BiRhTe (P21/c)
functional: DFT (r2SCAN)
density of electronic states at εF: 0.23 per eV per atom

ZnW4Ta5 (P4/mmm, tetragonal)
functional: DFT (r2SCAN)
density of electronic states at εF: 0.65 per eV per atom

Ag2Sr3O5 (Immm, orthorhombic)
functional: DFT (r2SCAN)
density of electronic states at εF: 0.20 per eV per atom

Au4Pt2Sr (I4/mmm, tetragonal)
functional: DFT (r2SCAN)
density of electronic states at εF: 0.39 per eV per atom